DFT results

Calculations on perovskite-type BaZrO3 with 1 Zr atom and 2 O atoms removed from a cell of 8 formula units (lowest arrangement found, stress-free, space group Pm) with r²SCAN+rVV10 (remark: not checked against measurements) yield a share of O in the valence band edge of 0.94, a share of Zr in the valence band edge of 0.05, a share of O in the conduction band edge of 0.37, a share of Ba in the conduction band edge of 0.32 and a share of Zr in the conduction band edge of 0.31. Calculations on perovskite (CaTiO3)_8 containing 2 Ca-site Na and 2 Ti-site Ta (one quasi-random cell, stress-free, space group P1) with r²SCAN+rVV10 (remark: not checked against measurements) yield a share of O in the valence band edge of 0.95, a share of Ti in the conduction band edge of 0.84, a share of Ta in the conduction band edge of 0.08 and a share of O in the conduction band edge of 0.06. Calculations on anatase TiO2 co-doped with 1 Dy on Ti and 1 F on O sites per 16 formula units (lowest arrangement found, stress-free, space group Pm) with r²SCAN+rVV10 (remark: not checked against measurements; functionals give different space groups; 4f levels left out) yield a share of O in the valence band edge of 0.95 and a share of Ti in the conduction band edge of 0.97. Calculations on (Y + P)-doped rutile TiO2 (16-f.u. cell, Ti sites substituted with 1 Y and 1 P) (lowest arrangement found, stress-free, space group P1) with r²SCAN+rVV10 (remark: not checked against measurements; the rutile cell can't hold a distortion that may lower it) yield a share of O in the valence band edge of 0.97, a share of Ti in the conduction band edge of 0.94 and a share of O in the conduction band edge of 0.06. With r²SCAN+rVV10, we obtain for anatase TiO2 with 1 Zn for Ti and 2 interstitial H in 16 formula units (lowest arrangement found, stress-free, space group P1) (remark: not checked against measurements) a share of O in the valence band edge of 0.84, a share of Zn in the valence band edge of 0.11, a share of Ti in the valence band edge of 0.05 and a share of Ti in the conduction band edge of 0.98.